Computed values

Calculations on Y substituting for Sc (10-fold site) in Sc2RuZn4 (P4/nmm) (1 in every 8 substituted) with PBEsol yield a substitution energy of 0.81 eV.

Calculations on La substituting for Ba in BaSi2 (R-3m) (1 in 8) with HSE06 (remark: doubtful: it includes the strain energy of another functional's geometry) yield a substitution energy of -0.64 eV.

With WC, we obtain for Ga substituting for Si (6-fold site) in Zr2Ni12Si7 (P-3) (1 in every 14 substituted) (remark: doubtful: it includes the strain energy of another functional's geometry) a substitution energy of 0.46 eV.

Calculations on vanadium substituting for Ti in LaTiAlGe2 (I-4m2) (1 in every 5 substituted) with r2SCAN yield a substitution energy of 0.61 eV.

With r2SCAN, we obtain for N substituting for O (site 2 of 3) in HgZn3O4 (Pmn21) (1 in every 16 substituted) a substitution energy of 4.38 eV.

Calculations on Ta substituting for Mn in τ-MnAl (1 in every 16 substituted) with r2SCAN yield a substitution energy of 0.63 eV.

Calculations on W substituting for Nb in Z phase (NbCrN) (1 in every 8 substituted) with r2SCAN yield a substitution energy of 1.98 eV.

With HSE06, we obtain for Zn substituting for Al (site 1 of 2) in TiPd4Al3 (R-3m) (1 in every 12 substituted) a substitution energy of 0.55 eV.

With PBEsol, we obtain for Ge substituting for Zn (site 1 of 2) in Zn3Ta2O8 (C2/c) (1 in every 6 substituted) a substitution energy of 1.62 eV.

With PBEsol, we obtain for Au substituting for Ag in Ni4AgIn (F-43m) (1 in every 4 substituted) (remark: not the ground state; doubtful) a substitution energy of -0.18 eV.

Calculations on Ir substituting for Mo in Mo2Ga2C (P63/mmc) (1 in 16) with PBEsol (remark: doubtful) yield a substitution energy of 1.18 eV.

With r2SCAN, we obtain for Ga substituting for In in BaCu2InS4 (I-42m) (1 in every 4 substituted) a substitution energy of -0.27 eV.

With HSE06, we obtain for Pt substituting for Pd (4-fold site) in Pd2Si (P31m) (1 in every 18 substituted) a substitution energy of -0.14 eV.

Calculations on Al substituting for Ga in LaRh2GaGe (I4mm) (1 in every 5 substituted) with HSE06 yield a substitution energy of -0.19 eV.

With r2SCAN+rVV10, we obtain for Al substituting for Ge (site 4 of 6) in SnGe3Si (Cm) (1 in every 18 substituted) (remark: doubtful) a substitution energy of 0.11 eV.

Calculations on vanadium substituting for Ge in GeS2 (I-42d) (1 in every 16 substituted) with r2SCAN yield a substitution energy of -1.17 eV.